DFT results

According to DFT (PBEsol), YBi3O4Se2 [Amm2] has a cell volume per atom of 18 Å3/atom. According to BEEF-vdW, half-Heusler ScPtBi has a cell volume per atom of 24 Å3/atom. At the DFT (PBEsol) level, Hf2Pd3Ag [P4mm] shows a cell volume per atom of 17 Å3/atom. At the DFT-LDA level, Ga3NAs2 [P3m1] (3 GPa) shows a cell volume per atom of 18 Å3/atom. At the DFT (PBEsol) level, Na2CdGeSe4 [I-42m] shows a cell volume per atom of 24 Å3/atom. At the DFT (PBEsol) level, Mg2Cd3S5 [R-3m] (under biaxial strain of -2% in the (10-10) plane) shows a cell volume per atom of 18 Å3/atom. At the r²SCAN+rVV10 level, Zr6Ti4CuAg [I4/mmm] shows a cell volume per atom of 20 Å3/atom. According to PET-OMat-S (machine-learned potential), Zn3Y2Mn [P4/mmm] has a cell volume per atom of 20 Å3/atom.